| formula | case | functional | remark | IR intensity per cell with the field normal to the surface [km/mol] |
|---|---|---|---|---|
| hydroxylated (101) face of α-cristobalite SiO2 with 4.9 OH nm⁻² present as single silanols | band of the N-H stretch of NH bonded to C and Hf (one mode per cell) at the reacting site after the step O-HfCl3* + MeNH2 → O-HfCl2(NHMe)* + HCl (earlier: HfCl4 binds at O-H and loses Cl as HCl), lateral cell size 1.6 nm² | PBEsol | not checked against measurements; another conformer than in r2SCAN+rVV10; the product may have lower forms | 5.4 |